ZnSb2 (space group P2_1/c) was studied in r²SCAN+rVV10, where its E(VB) − E(VB−1) equals 0.00 eV.
Li12Mn2O9 (space group P1) was studied in r²SCAN+U shifted to the HSE06 gap, where its refractive index in the long-wavelength limit equals 1.74, its ε_inf equals 3.04, its RI at 589 nm equals 1.80, its long-wavelength Δn equals 0.040, its optical anisotropy Δn (589 nm) equals 0.051 and its photon energy hν at the 1 per micron onset of direct absorption equals 2.64 eV.